r2SCAN meta-GGA gives La3Ti2Ge4N11 (P4bm) a shear modulus of 58 GPa and a Young's modulus of elasticity of 148 GPa.
r2SCAN meta-GGA gives K3Sr2P (P-3m1) a shear modulus of 4 GPa and a Young's modulus of elasticity of 10 GPa.
r2SCAN meta-GGA gives Hf4TaMo7 (R-3m) a shear modulus of 72 GPa and a Young's modulus of elasticity of 194 GPa.
r2SCAN meta-GGA predicts that TaCuSi (Pnma) has a shear modulus of 108 GPa and a Young's modulus of elasticity of 276 GPa.
r2SCAN meta-GGA predicts that Nb2MnCo2NiSb3 (Imm2) has a shear modulus of 74 GPa and a Young's modulus of elasticity of 190 GPa.
r2SCAN meta-GGA gives Mo8O15N (P1) a shear modulus of 130 GPa and a Young's modulus of elasticity of 336 GPa.
r2SCAN meta-GGA gives Li5CuBi2 (P-4m2) a shear modulus of 25 GPa and a Young's modulus of elasticity of 60 GPa.
r2SCAN meta-GGA predicts that Fe8Co3Pt (I4/mmm) has a shear modulus of 105 GPa and a Young's modulus of elasticity of 268 GPa.
r2SCAN meta-GGA predicts that Co2Al3 (I4/mmm) has a shear modulus of 101 GPa and a Young's modulus of elasticity of 250 GPa.
r2SCAN meta-GGA gives DyAuAl (Pnma) a shear modulus of 50 GPa and a Young's modulus of elasticity of 129 GPa.
r2SCAN+U gives FeF3 (Fd-3m) a shear modulus of 38 GPa and a Young's modulus of elasticity of 95 GPa.
r2SCAN+rVV10 gives Bi2SnTe4 (R-3m) a shear modulus of 23 GPa and a Young's modulus of elasticity of 55 GPa.
r2SCAN meta-GGA predicts that magnesium molybdate (F-43m) has a shear modulus of 11 GPa and a Young's modulus of elasticity of 31 GPa.
r2SCAN+U gives barium monoferrite (P21/c) a shear modulus of 28 GPa and a Young's modulus of elasticity of 75 GPa.
r2SCAN meta-GGA predicts that Ba2BiGaO6 (Fm-3m) has a shear modulus of 81 GPa and a Young's modulus of elasticity of 203 GPa.
r2SCAN+rVV10 gives ordered Sr0.5Ca0.5Se (R-3m) a shear modulus of 33 GPa and a Young's modulus of elasticity of 82 GPa.
r2SCAN+rVV10 gives Be5PoTe4 (I-4m2) a shear modulus of 41 GPa and a Young's modulus of elasticity of 100 GPa.
r2SCAN meta-GGA gives AgMnSe2 (R3m) a shear modulus of 12 GPa and a Young's modulus of elasticity of 33 GPa.
DFT (PBEsol) gives Ta4ReSi2As (I4/mcm) a shear modulus of 91 GPa and a Young's modulus of elasticity of 243 GPa.
r2SCAN+rVV10 predicts that K5(O2)Br3 (C2/m) has a shear modulus of 7 GPa and a Young's modulus of elasticity of 19 GPa.
r2SCAN+D4 predicts that Cu2Au2SiSe4 (I222) has a shear modulus of 18 GPa and a Young's modulus of elasticity of 45 GPa.
r2SCAN meta-GGA gives Hf5Zr3Ti (P-62m) a shear modulus of 57 GPa and a Young's modulus of elasticity of 145 GPa.
r2SCAN+U+rVV10 predicts that murdochite-type Ni6MnO8 has a shear modulus of 98 GPa and a Young's modulus of elasticity of 251 GPa.
r2SCAN+rVV10 predicts that P4O6Se (P21/c) has a shear modulus of 7 GPa and a Young's modulus of elasticity of 19 GPa.